Calculated properties

We ran GLLB-SC on Ge3HfO8 [Immm] (-0.75% uniaxial strain parallel to [010]) and found that its mh* (harmonic average over directions) is 1.820 m₀.

When InGa3Se4 [P3m1] is calculated with PBE+D3(BJ), the mh* (harmonic average over directions) is 0.171 m₀.

We ran DFT (PBE) on TiWO5 [I4mm] (remark: doubtful) and found that its mh* (harmonic average over directions) is 1.479 m₀.

When ordered Si0.5Ge0.5 [P3m1] is calculated with GFN1-xTB (tight binding) (remark: doubtful: the gap is so narrow that the bands may be inverted), the mh* (harmonic average over directions) is 0.188 m₀.

When a sheet of CdF2 (+3.2% uniaxial strain along a shortest lattice vector, other dimensions held) is calculated with DFT (PBE) (remark: doubtful), the mh* (harmonic average over directions) is 2.182 m₀.

We ran rev-vdW-DF2 on Sn2SSe [Pmn21] (+3% biaxial strain in the (010) plane) and found that its mh* (harmonic average over directions) is 0.622 m₀, its strain energy is 10.50 meV atom⁻¹ and its average in-plane stress (σxx + σyy)/2 (tensile > 0) is 2.030 GPa.

When WMoO6 [P21] (-0.75% uniaxial strain along [010]) is calculated with DFT (PBEsol) (remark: doubtful), the mh* (harmonic average over directions) is 1.663 m₀.

When ordered Ge0.4Si0.6 [R3m] is calculated with GFN1-xTB (tight binding), the mh* (harmonic average over directions) is 0.200 m₀.

When Ba3ZrTi2O9 [Pmm2] (under an applied pressure of 3 GPa) is calculated with DFT (PBE) (remark: doubtful), the mh* (harmonic average over directions) is 1.222 m₀.

We ran DFT (PBE) on Hf3SnO8 [Amm2] and found that its mh* (harmonic average over directions) is 1.486 m₀.

When Na3SbSeS3 [R3m] (ε_biax = -1.5% in the (0001) plane) is calculated with PBE+D3, the mh* (harmonic average over directions) is 0.935 m₀.

When AlAsO4 [P3221] is calculated with DFT (PBE) (remark: doubtful), the mh* (harmonic average over directions) is 4.019 m₀.